Crystal	Functional	Nearest-neighbour distance to Au at the foot of the step [Å]	QTAIM charge at the foot of the step [e]	Magnitude of the Hirshfeld spin moment at the step's foot [Bohr magnetons]
a single Fe adatom at a B step (with a triangular microfacet) of Au(111)	r2SCAN+rVV10	2.49	0.77	3.43